First-principles data

rev-vdW-DF2 predicts that Sn_Se in free-standing monolayer 2H-WSe2 has a thermodynamically stable charge state with the Fermi level at mid-gap of 0.00 e.
dielectric-dependent range-separated hybrid r2SCAN predicts that Ir_W in free-standing monolayer 2H-WS2 (remark: a charge is only barely stable) has a thermodynamically stable charge state with the Fermi level at mid-gap of 0.00 e, a highest stable charge state of 2 e and a lower limit of the stable charge-state range of -1 e.